Calculated properties

* monoclinic Li3Ga2AlO6 in C2/m: MACE-MPA-0+D3(BJ) (machine-learned potential) E_f -2.5 eV/atom
* rhombohedral GeSb2Se4 in R3m, 2D form, 1 layer: r2SCAN+rVV10 (remark: doubtful) valence band maximum below the vacuum level 5.0 eV
* Na6SbPS8 in P-4: PBE CBM effective mass 0.58 m₀
* hexagonal Cs2GeCS in P-6m2, Sb_Ge, 1 in 7: PET-OMAD-S (machine-learned potential) energy of substitution 0.3 eV
* half-Heusler TiPtGe in F-43m, (110) surface, 8.4 Å film: LDA (remark: doubtful: it includes the strain energy of another functional's geometry) surface energy 2.3 J/m2
* (11-20) rhombohedral In2Ga2AlAs5 surface in R3m, 4.2 Å film: LDA electron affinity χ 3.8 eV
* rhombohedral Pb3Sn2SSe4 in R3m: r2SCAN E_f -0.6 eV/atom
* (010) orthorhombic Ta2AsP surface in Imm2, 3.4 Å film: PBE valence band maximum below the vacuum level 4.8 eV
* hexagonal BiTeCl in P63mc, 2D form, 1 layer: HSE06@PBE (remark: doubtful) electron affinity χ 4.8 eV
* Sr, (311)-oriented slab, about 8 Å thick, with Cs for the outermost Sr: PBEsol D(E) averaged from about 0.2 eV below to about 0.2 eV above E_F 1.337 states/eV per atom
* monoclinic Ga2AlP3 in Cm, neutral Va_Ga, 30-atom cell: PBEsol+D3 (remark: doubtful: the moment doesn't fit the electron count, so bands are partly filled on this k-mesh) total spin moment per cell 1.416 Bohr magnetons, maximum local spin moment 0.166 Bohr magnetons
* orthorhombic Mn2AsPO8 in Amm2: LDA (remark: doubtful: the average over energy may be far from the value at the Fermi level itself, and can even change the other way) spin polarization near the Fermi level 99.72 %